We ran r2SCAN+rVV10 on the reaction Ge2H6(g) → GeH3* + GeH3* (dissociative adsorption; the two halves go to facing atoms of two dimer rows) at whichever two nearby dimer atoms give the lowest path (bare Si and bare Si) on clean Si(001)-2×1, strained by −3.0% in its plane (2.22 nm² cell) (remark: a state with two lone dangling bonds may have a lower, spin-polarized form) and found that its length of the new Ge-Si bond in the product (shorter of two) is 2.37 Å and its length of the new Ge-Si bond in the product (longer of two) is 2.38 Å.